Calculated properties

compound  space group  system  method  remark  isotropic hyperfine coupling constant a_iso for ¹¹⁵In [MHz]  ¹¹⁵In anisotropic HF coupling A_aniso (A∥ = A_iso + 2A_aniso) [MHz]
bixbyite In2O3  Ia-3, #206  N-for-O substitution adjacent to a N-for-O substitution, charge +3, spin 1/2, about C1 symmetry, nucleus: In with 4 O at 2.06 to 2.12 Å and 2 N at 2.34 to 2.40 Å, 2.4 Å from the atom with the most spin  r²SCAN on HSE06 geometries  the isotropic part lacks core polarization  -27.3  5.64
InGaZnO4  P2/m  Li on Zn's site, Ga and Zn ordered in rows, charge 0, spin 1/2, about C1 symmetry, nucleus: In with 6 O at 2.14 to 2.26 Å, 3.11 Å from the atom with the most spin  DD-PBE0 on HSE06 geometries  the isotropic part lacks core polarization  -15.0  -0.52
indium phosphide (InP)  -  P monovacancy, charge +2, spin 1/2, about C3v symmetry, nucleus: In with 3 P at 2.51 Å, 4.64 Å from the atom with the most spin  r²SCAN on HSE06 geometries  this charge is never the stable one; the isotropic part lacks core polarization; in a test radical the isotropic part was over 25% off the all-electron value  42.0  33.3